Computed values

| crystal | symmetry | system | method | mean nearest-neighbour (NN) spacing [Å] | geometric slab thickness excluding atomic radii [Å] | shortest nearest-neighbor distance [Å] |
|---|---|---|---|---|---|---|
| In<sub>3</sub>PAs<sub>2</sub> | Imm2 | (100) slab, t<sub>film</sub> = 8.5 Å | r2SCAN | 2.566 | 7.020 | 2.522 |